Simulation summary

[r²SCAN] amorphous In-Ga-Zn-O (In:Ga:Zn = 5:1:6), In atom (bonded to 6 O; 3.90 Å from the defect) at an O vacancy holding one H (charge -1; as H on metal; the missing O was bonded to 1 In and 2 Zn; nearest metals Zn at 1.9 Å, Zn at 2.0 Å, In at 2.4 Å, In at 2.7 Å and Zn at 2.8 Å) (remark: such values missed their lab check, which had only other elements; a learned potential made the glass; metals trap two of the electrons, and in HSE06 such forms are almost never as stable as charge +1): quadrupole coupling C_Q of ¹¹⁵In = 65 MHz, field-gradient asymmetry η = 0.84
[HSE06] HZO (HfZrO4) (space group Pc), Co incorporated on the Hf sublattice, polar orthorhombic phase, Hf and Zr in alternate (001) planes, charge -3, spin 1, about C1 symmetry, nucleus: Zr with 7 O at 1.97 to 2.29 Å, 3.15 Å from the atom with the most spin: net spin on the atom (in its Voronoi cell) = -0.039 electrons, net s spin on the atom (in its PAW sphere) = -0.003 electrons, net p spin on the atom (in its PAW sphere) = -0.001 electrons, net d spin on the atom (in its PAW sphere) = -0.025 electrons
[r2SCAN molecular dynamics] initially clean buckled-dimer Si(100)-p(2×2) with 13.5 F atoms added per nm², one impact of a neutral 15 eV Ar atom, incident along the surface normal, on a trajectory passing 0.72 Å from the F atom 1.0 Å above the top and 1.81 Å from the Si atom 0.2 Å below the top, substrate at 0 K (remark: one trajectory, not a mean): greatest depth of the Ar (below the host's highest atom, negative above it) = -1.29 Å, closest approach of the projectile to any F atom = 1.71 Å, closest approach of the projectile to any Si atom = 2.98 Å, greatest recoil energy of any of the slab's Si atoms = 4.53 eV, greatest recoil energy of any of the slab's F atoms = 3.27 eV
[r²SCAN] ZrO2 (space group P42/nmc), tetragonal structure, in tension along [100], other stresses relaxed: true tensile stress (at 1% tensile strain) = 2.31 GPa
[r2SCAN+rVV10 on rescaled rev-vdW-DF2 geometries] a layer of atomic O on the Si/Ti-terminated TiSi(210) surface, axes b < c < a, 10.3 O atoms/nm² (remark: the same calculation in rev-vdW-DF2 missed its lab check on pure metals): mean adsorption energy per O atom (O taken from gaseous H2O minus H2, negative if exothermic) = -1.52 eV
[ωB97X-D3(BJ)] gaseous ZrBrF3: dipole moment = 0.09 D
[r²SCAN] monoclinic hafnium oxide (space group P2_1/c), Mg-H pair (Mg_Hf–H_i), total magnetization (μB): 0 for q = +1, 1 for q = 0 (remark: one charge is never the lowest (negative U); such values missed their lab check): relaxation energy (charge 0, from the geometry of charge +1) = 3.96 eV
[r2SCAN-D4/SMD//B3LYP-D4] Ga–As bond cleavage in Ga(OH)2(H2O)-AsH2 (a cluster model of GaAs) by H3PO4 in aqueous solution, 1 M etchant, 3 more waters treated explicitly, bond from the metal to the incoming group forms first (remark: this method missed its lab check; includes the metal's uptake of water; the metal may hold too few waters): Gibbs energy of the second intermediate relative to the separated reactants (with the bond whole and a new group other than water on the metal, 25 °C) = -13.5 kJ/mol
[r2SCAN+rVV10] GeSe2 glass, reaction Ge-Se + H2 → Ge-H + H-Se of one molecule with one Ge-Se bond, transition state of the reaction at one 2.56 Å bond chosen for a low-energy saddle point, where the Ge under attack has 2 Se neighbours and the leaving Se has 2 Ge, its other bond lying at 111° to this one (remark: a learned potential made the glass; other bonds change too; the highest of 2 saddles; a higher saddle may lie on the way): distance from the attacked Ge to the leaving Se = 4.60 Å, distance from the attacked Ge to the molecule's attacking H = 2.62 Å, distance from the molecule's attacking H to the transferred H = 0.76 Å, distance from the leaving Se to the transferred H = 2.66 Å
[ωB97M-V//ωB97X-D3(BJ)] the gas-phase dissociative ionization e⁻ + HfCl2(NMe2) → HfCl2 + NMe2⁺ (rearranged) + 2 e⁻ (remark: not checked against measurements): thermochemical threshold energy at 0 K = 9.69 eV
[r2SCAN+rVV10] amorphous SiO2 with 1.4 free OH per nm², ligand transfer O* + SiF4 → O-SiF3* + F*, which hands F to a top Si atom (originally bonded to 4 O), 1.45 nm² cell (remark: one patch of a glass that a learned potential made; the site is in a strained three-membered ring; the surface is metastable, as it has a lower form): F-Si distance at the transition state (a bond that the reaction forms) = 2.11 Å, Si-O distance at the transition state (a bond that the reaction forms) = 1.85 Å, Si-F distance at the transition state (a bond that the reaction breaks) = 1.71 Å, lower bound on the transition state's imaginary frequency = 178 cm-1
[r²SCAN] copper (Cu) (space group Fm-3m), cleavage through a sheet of S on Cu sites in the (111) plane, S coverage 6.03 atoms nm⁻² or 1 per 3 primitive 1×1 cells, no net cell charge, cleavage through a 2.06 Å interlayer gap (remark: this method missed its lab check): change in the relaxed work of separation per S atom (its segregation energy from the crystal to the new surface, negative if it embrittles) = -1.64 eV, relative change in the relaxed work of separation (from the pure crystal's) = -50.5 %
[LAK on r2SCAN geometries] amorphous In-Zn oxide (In:Zn = 1:2), O atom (bonded to 3 In and 1 Zn; 3.23 Å from the defect) at interstitial H (charge +1; as a hydroxyl; nearest metals Zn at 2.2 Å, Zn at 2.5 Å, In at 2.6 Å, In at 2.6 Å and In at 2.8 Å) (remark: such values missed their lab check; a learned potential made the glass): quadrupole coupling C_Q of ¹⁷O = -1.96 MHz
[HSE06-D3(BJ)//r2SCAN+rVV10] hydroxylated rutile SnO2(110) with 4.7 terminal OH and 4.7 bridging OH per nm², reaction O-H* + O-SnBr3* → (O)2SnBr2* + HBr (later ligand exchange; following O-H* + SnBr4 → O-SnBr3* + HBr; the grafted Sn is bonded to one O and one OH of the surface), 1.29 nm² simulation cell (remark: not checked against measurements; sensitive to the slab's thickness): reaction energy (to the separated products) = 1.48 eV, reaction energy (to the adsorbed products, before desorption) = 1.15 eV, desorption energy of the gaseous product = 0.34 eV
[r2SCAN ΔSCF] amorphous In-Ga-Zn-O (In:Ga:Zn = 4:1:1), In atom (with a share of the trapped electrons; neighbours O at 2.12, 2.32, 2.41, 2.41, 2.53 and 2.64 Å; nearest metal In at 2.87 Å; 2.83 Å from the defect) at interstitial H (charge -1; as a hydroxyl; nearest metals In at 2.5 Å, In at 2.5 Å, Zn at 2.5 Å, In at 2.8 Å and In at 3.0 Å) (remark: not checked against measurements; a learned potential made the glass; metals trap two of the electrons, and in HSE06 such forms are almost never as stable as charge +1; includes a lasting rearrangement of the glass; without the cell's charged background, about 0.2 eV higher per unit of positive charge): core-level In 3d binding-energy shift (relative to its element's mean in the defect-free film) = 0.09 eV
[r2SCAN+rVV10//rev-vdW-DF2] reaction Mo(PhEt)2(g) → Mo(s) + PhEt(g) + cyclo[C(CHCH2)CHCHCHCHCH](g) + H2(g), PhEt: ethylbenzene (remark: this method missed its lab check, putting depositions too far uphill): electronic reaction energy = 0.22 eV, reaction free energy with each gas at 1 bar (200 °C) = -1.62 eV, reaction free energy with each gas at 1 bar (300 °C) = -1.96 eV, reaction free energy with each gas at 1 bar (400 °C) = -2.29 eV
[r2SCAN+rVV10 with HSE06 band edges] 2H-molybdenum diselenide (space group P6_3/mmc), Gd incorporated on the Mo sublattice (remark: a charge may not be stable; this method missed its lab check): lowest stable charge = -3 e
[r²SCAN] anatase TiO2 (I41/amd) with F/(F+O) = 1.56% (9.1×10²⁰ cm⁻³), periodically doped with neutral impurities, r2SCAN cell parameters from before doping, excluding SOC (remark: not checked against measurements): Fermi level above the conduction band edge (undoped host with as many electrons in jellium) = 0.317 eV
[r2SCAN-D4//ωB97X-D3(BJ)] gas-phase dissociative electron attachment e⁻ + WCl5(OtBu) → WCl5 + OtBu⁻ (remark: not checked against measurements): thermochemical threshold energy at 0 K = 1.43 eV
[r2SCAN molecular dynamics] aluminum antimonide (AlSb) (space group F-43m), recoiling Al atom, 144-atom simulation box at 0 K, one trajectory at recoil energy 20.6 eV, 4 bonded Sb neighbours, knock-on along [-1 0.15 0.55] at 46° to the direction towards one of them, Sb atom 5.0 Å forward along the recoil axis and 1.2 Å off it: number of vacant Al sites left = 1, number of vacant Sb sites left = 0.00, number of atoms left out of place (interstitial, shifted or on another element's site) = 1, number of atoms that took a like atom's site = 0.00, final distance of the struck atom from its site = 5.2 Å
[harmonic transition-state theory on optB88-vdW//rev-vdW-DF2] SiH3CH3* → CH3* + SiH3* on the (111) face of NiSi, Ni/Si-terminated, with 1.9 Cp nm⁻² preadsorbed, periodic surface cell of 1.54 square nanometres (remark: the same calculation in rev-vdW-DF2 missed its lab check on clean surfaces' barriers; only an estimate, as no saddle converged): log10 of the backward rate constant in s⁻¹ (300 °C, per site at unit coverages) = -8.9, log10 of the reaction probability per collision from the gas (300 °C, if the layer doesn't block it) = -9.5
[LAK on r2SCAN geometries] amorphous In-Ga oxide (In:Ga = 1:1), Ga atom (bonded to 4 O; 3.06 Å from the defect) at interstitial H (charge -1; as a hydroxyl; nearest metals Ga at 2.3 Å, Ga at 2.6 Å, In at 2.6 Å, In at 2.9 Å and Ga at 3.1 Å) (remark: such values missed their lab check; a learned potential made the glass; metals trap two of the electrons, and in HSE06 such forms are almost never as stable as charge +1; includes a lasting rearrangement of the glass): quadrupole coupling C_Q of ⁷¹Ga = 18.2 MHz
[ωB97M-V/SMD//B3LYP-D4] breaking of the Si-C bond by H2O attack on Si(OH)3-CH3 (a molecular model of low-k organosilicate) in aqueous media, dissociative pathway, +6 explicit H2O, plain water (remark: this method missed its lab check; no saddle was found, so a constrained structure stands in for it): electronic energy of the second transition state relative to the separated reactants (Si-O forms) = 93.7 kJ/mol
[PBEsol on HSE06 geometries] A-lanthanum oxide, Al-Y pair (Al_La–Y_La), charge +1, spin 1/2, about C1 symmetry, nucleus: O with 1 O at 2.47 Å, 1 Y at 2.47 Å and 4 La at 2.58 to 3.17 Å, with the most spin (remark: a lower, rearranged state exists): isotropic ¹⁷O hyperfine coupling a = -24.2 MHz, axial ¹⁷O hyperfine coupling b (A∥ = a + 2b) = -86.3 MHz, quadrupole coupling eQVzz/h of ¹⁷O = -9.71 MHz, net spin on the atom (in its Voronoi cell) = 0.600 electrons